Simulation summary

According to ωB97X-D3(BJ), gaseous SiHFClBr⁻ (doublet, anion of: bromochlorofluorosilane) has a Hirshfeld spin population on the H atom of 0.04, a Hirshfeld spin population on the F atom of 0.03, a Hirshfeld spin population on the Cl atom of 0.16 and a Hirshfeld spin population on the Br atom of 0.20.

At the ωB97X-D3(BJ) level, gaseous CHClBr2⁻ (doublet, in loosely held pieces, anion of: dibromochloromethane) shows a Hirshfeld spin population on the H atom of 0.04, a Hirshfeld spin population on the Cl atom of 0.15, a lowest Hirshfeld atomic spin density among the Br atoms of 0.00 and a highest Br Hirshfeld spin population of 0.14.

According to ωB97X-D3(BJ), gaseous Mo(O)HCl (name: chlorohydridooxomolybdenum) has a Hirshfeld spin population on the H atom of 0.02 and a Hirshfeld spin population on the Cl atom of 0.07.

According to ωB97X-D3(BJ), gaseous SiHBr2I⁺ (doublet, cation of: dibromoiodosilane) has a Hirshfeld spin population on the H atom of 0.00, a lowest Hirshfeld atomic spin density among the Br atoms of 0.00, a highest Br Hirshfeld spin population of 0.30 and a Hirshfeld spin population on the I atom of 0.69.